An O atom (neighbours Ga at 1.87 Å (which has 3 O), In at 2.09 Å (5 O), In at 2.13 Å (6 O); 2.33 Å from the defect) at an O vacancy (charge +1; the missing O was bonded to 2 In and 1 Ga; nearest metals Ga at 1.3 Å, In at 2.3 Å, In at 3.0 Å, Zn at 3.1 Å and Zn at 3.6 Å) in amorphous InGaZnO4 quenched at 270 K/ps was studied in r2SCAN (remark: not checked against measurements; a learned potential made the glass; it may ionize in a larger cell; this form is never the stable one in HSE06), where its ¹⁷O a_iso equals -60.9 MHz, its ¹⁷O hyperfine tensor eigenvalue closest to zero equals -53.1 MHz, its intermediate-magnitude principal component of the oxygen-17 hyperfine interaction equals -53.7 MHz and its largest-magnitude principal value of the ¹⁷O hyperfine tensor equals -75.7 MHz.